Simulation summary

According to DFT-r2SCAN, Mo3N2 (C2/m) has a shear modulus of 167 GPa and a Young's modulus of 431 GPa.